Computed values

r2SCAN + spin-orbit coupling gives electron carriers in monoclinic As2Se3 a Seebeck coefficient at 900 K (doping 1e+18 per cm³) of -723 μV/K, a Seebeck coefficient at 900 K (doping 1e+19 per cm³) of -527 μV/K, a Seebeck coefficient at 900 K (doping 1e+20 per cm³) of -329 μV/K and a Seebeck coefficient at 900 K (doping 1e+21 per cm³) of -134 μV/K.

r2SCAN + spin-orbit coupling predicts that hole-type charge carriers in O3W in P2_1/c, no. 14 has a Seebeck coefficient at 900 K (doping 1e+18 per cm³) of 856 μV/K, a Seebeck coefficient at 900 K (doping 1e+19 per cm³) of 658 μV/K, a Seebeck coefficient at 900 K (doping 1e+20 per cm³) of 460 μV/K and a Seebeck coefficient at 900 K (doping 1e+21 per cm³) of 265 μV/K.

r2SCAN + spin-orbit coupling gives electron carriers in GeI2La2 in P-3m1, no. 164 (remark: The undoped crystal's own electrons and holes change the coefficient by 10 μV/K or more up to 10¹⁹ per cm³ at 600 K and up to 10²⁰ at 900 K, and the second set's often at heavier doping and lower temperature too. Those values hang on the gap, and on giving electrons and holes the same relaxation time. r2SCAN usually makes a gap too narrow. HSE06 gives these bands a gap of 0.55 eV) a Seebeck coefficient at 900 K (doping 1e+18 per cm³) of -219 μV/K, a Seebeck coefficient at 900 K (doping 1e+19 per cm³) of -261 μV/K, a Seebeck coefficient at 900 K (doping 1e+20 per cm³) of -264 μV/K and a Seebeck coefficient at 900 K (doping 1e+21 per cm³) of -99 μV/K.

HSE06 + spin-orbit coupling gives hole-type charge carriers in AlIn3P4 in P-43m, no. 215 a Seebeck coefficient at 900 K (doping 1e+18 per cm³) of 713 μV/K, a Seebeck coefficient at 900 K (doping 1e+19 per cm³) of 515 μV/K, a Seebeck coefficient at 900 K (doping 1e+20 per cm³) of 319 μV/K and a Seebeck coefficient at 900 K (doping 1e+21 per cm³) of 139 μV/K.